{"compound": "gamma-GeTe", "space_group": "Pnma", "experiment": "GeTe (R3m): optical gap = 0.8 eV (crystalline, approximate absorption edge, probably Burstein-shifted above the true gap)", "method": "HSE", "calculated band gap [eV]": 0.58}
{"compound": "TaLiO2", "space_group": "R-3m, no. 166", "method": "r²SCAN+rVV10", "magnetization M [μB/atom]": 0.00}